## C6* (chain) → CCCCC* + C* on Ru(0001), chain-C6: a chain of bare carbon atoms
RPBE//rev-vdW-DF2 results
remark: not checked against measurements
ΔE_rxn (species adsorbed separately): -0.52 eV

## the reaction CHCHO* → HCO* + CH* on Mo(111)
RPBE//rev-vdW-DF2 results
remark: not checked against measurements
ΔE_rxn (species adsorbed separately): 0.55 eV